Calculated properties

crystal	space group	functional	remark	total-energy difference E − E_I-4m2 [meV per atom]
2H-SiGe	-	DFT-PBE	doubtful: it includes the strain energy of another functional's geometry	19.34
SiIn	P63mc	PET-OMAD-S (machine-learned potential)	-	122.4